intermetallic MnAl3 [No. 139] / PBEsol / spin-resolved plasma frequency ω_p (each spin): 2.4 eV / density of states at the Fermi level per spin: 0.19 per eV per atom / electron-phonon coupling strength for carriers of either spin: 0.32 / λ_tr (each spin): 0.33
magnesium monosulfide [No. 186], at a temperature of 600 K / r2SCAN / phonon frequency below which 50% of the heat is carried for a grain size of 100 nm: 115 cm^-1 / phonon frequency below which 90% of the heat is carried for a grain size of 100 nm: 219 cm^-1
intermetallic BaCaMgBi2 [No. 36] / r2SCAN+rVV10 and r2SCAN / C44: 16.0 GPa / C55: 23.9 GPa / C66: 36.0 GPa
Mg3NF3 [No. 221] / r2SCAN / wavenumber ν̃ of the most intense IR line: 318 cm^-1 / integrated IR intensity (strongest peak): 1929 km/mol / total integrated IR intensity: 2991 km/mol / highest polar LO phonon frequency: 706 cm^-1